Computed values

According to HSE06+SOC, InSe [I4/mmm, No. 139] has a conduction-band effective mass along the lightest axis of 0.086 mₑ, a largest principal electron effective mass of 0.87 mₑ, an electron density-of-states effective mass of 0.69 mₑ, a N_C (300 K) of 1.4e+19 per cm³, a hole effective mass of 0.22 mₑ and a m_h* in the lightest direction of 0.17 mₑ. Experiment gives InSe (hexagonal) a hole mass of 0.5 m_e (in the basal plane). Experiment gives InSe (phase not stated) an electron mass of 0.143 m_e.

According to HSE06 hybrid DFT, BiIrO4 [P21/c] has a conduction-band effective mass along the lightest axis of 0.83 mₑ, a largest principal electron effective mass of 1.6 mₑ, an electron density-of-states effective mass of 1.5 mₑ, a N_C (300 K) of 4.5e+19 per cm³, a hole effective mass of 0.87 mₑ and a m_h* in the lightest direction of 0.46 mₑ.

At the HSE06+SOC level, BiTe2 [C2/m, No. 12] shows a conduction-band effective mass along the lightest axis of 0.053 mₑ, a largest principal electron effective mass of 0.69 mₑ, an electron density-of-states effective mass of 0.17 mₑ, a N_C (300 K) of 1.7e+18 per cm³, a hole effective mass of 0.18 mₑ and a m_h* in the lightest direction of 0.13 mₑ.